Calculated properties

We ran hybrid DFT (HSE06) on the Li–S complex (Li_Ga–S_O) in beta-Ga₂O₃ (charge +1, spin 1/2, on the Ga site with 4 O at a mean 1.84 Å and the O site with 3 Ga at a mean 1.91 Å, about C1 symmetry, nucleus: Ga with 4 O at 1.81 to 1.94 Å, 2.94 Å from the atom with the most spin) (remark: this charge is never the stable one; the isotropic part lacks core polarization) and found that its ⁶⁹Ga principal hyperfine coupling constant (smallest in magnitude) is 16.3 MHz, its gallium-69 hyperfine parameter along the principal axis of second-strongest coupling is 16.6 MHz and its ⁶⁹Ga principal hyperfine coupling constant (largest in magnitude) is 25.1 MHz.
We ran hybrid DFT (HSE06) on the Cd–Mg complex (Cd_Ga–Mg_Ga) in GaN (charge -1, spin 1/2, about Cs symmetry, nucleus: Ga with 4 N at 1.91 to 1.95 Å, 1.91 Å from the atom with the most spin, mean of 2 alike) (remark: the isotropic part lacks core polarization) and found that its ⁶⁹Ga principal hyperfine coupling constant (smallest in magnitude) is -86.9 MHz, its gallium-69 hyperfine parameter along the principal axis of second-strongest coupling is -88.2 MHz and its ⁶⁹Ga principal hyperfine coupling constant (largest in magnitude) is -91.1 MHz.
We ran hybrid DFT (HSE06) on the Al–Ga complex (Al_Hf–Ga_Hf) in ordered Hf₀.₅Zr₀.₅O₂ [Pc] (polar orthorhombic phase, Hf and Zr in alternate (001) planes, charge -1, spin 1/2, about C1 symmetry, nucleus: Ga with 4 O at 1.90 to 1.96 Å, part of the defect, 2.76 Å from the atom with the most spin) (remark: this charge is never the stable one; the isotropic part lacks core polarization) and found that its ⁶⁹Ga principal hyperfine coupling constant (smallest in magnitude) is -13.6 MHz, its gallium-69 hyperfine parameter along the principal axis of second-strongest coupling is -14.9 MHz and its ⁶⁹Ga principal hyperfine coupling constant (largest in magnitude) is -15.1 MHz.
We ran hybrid DFT (HSE06) on Te on P's site next to a vacancy of Ga in zinc-blende GaP [F-43m] (charge +1, spin 3/2, about C3v symmetry, nucleus: Ga with 4 P at 2.35 to 2.37 Å, 2.36 Å from the atom with the most spin, mean of 3 alike) (remark: the ground state is unsure; the isotropic part lacks core polarization) and found that its ⁶⁹Ga principal hyperfine coupling constant (smallest in magnitude) is -11.8 MHz, its gallium-69 hyperfine parameter along the principal axis of second-strongest coupling is -15.9 MHz and its ⁶⁹Ga principal hyperfine coupling constant (largest in magnitude) is -16.9 MHz.
When the O–Si complex (O_As–Si_Ga) in GaAs (charge +1, spin 1/2, about C1 symmetry, nucleus: Ga with 3 As at 2.45 to 2.48 Å, with the most spin) is calculated with hybrid DFT (HSE06) (remark: this charge is never the stable one; the isotropic part lacks core polarization), the ⁶⁹Ga principal hyperfine coupling constant (smallest in magnitude) is 1648 MHz, the gallium-69 hyperfine parameter along the principal axis of second-strongest coupling is 1651 MHz and the ⁶⁹Ga principal hyperfine coupling constant (largest in magnitude) is 1877 MHz.
We ran hybrid DFT (HSE06) on Ir on Ga's site in InGaZnO4 [P2/m] (Ga and Zn ordered in rows, charge 0, spin 1, about Cs symmetry, nucleus: Ga with 5 O at 1.86 to 2.21 Å, 3.39 Å from the atom with the most spin, mean of 2 alike) (remark: the isotropic part lacks core polarization) and found that its ⁶⁹Ga principal hyperfine coupling constant (smallest in magnitude) is 46.2 MHz, its gallium-69 hyperfine parameter along the principal axis of second-strongest coupling is 47.6 MHz and its ⁶⁹Ga principal hyperfine coupling constant (largest in magnitude) is 54.4 MHz.
We ran hybrid DFT (HSE06) on the C–Ga complex (C_O–Ga_Al) in α-Al₂O₃ [R3̄c] (charge 0, spin 1, about C1 symmetry, nucleus: Ga with 1 C at 1.90 Å and 5 O at 1.90 to 2.11 Å, part of the defect, 1.9 Å from the atom with the most spin) (remark: the isotropic part lacks core polarization) and found that its ⁶⁹Ga principal hyperfine coupling constant (smallest in magnitude) is -29.3 MHz, its gallium-69 hyperfine parameter along the principal axis of second-strongest coupling is -46.1 MHz and its ⁶⁹Ga principal hyperfine coupling constant (largest in magnitude) is -51.1 MHz.